Calculated properties

We ran PBEsol+DMFT at 600 K on Ni2MnO3 in P-3m1 (double counting: following, kelvin: 600) and found that its DMFT magnetic-ion character of the band-edge states (lesser of the two edge values, 0 if there is no gap or a broad band defines it) is 0.0 %.
When Co3RhN in Pm-3m (double counting: fixed, kelvin: 600) is calculated with PBEsol+DMFT at 600 K with a fixed double counting, the DMFT magnetic-ion character of the band-edge states (lesser of the two edge values, 0 if there is no gap or a broad band defines it) is 0.0 % and the DMFT lasting moment m averaged over the Co sites is 0.8 μ_B.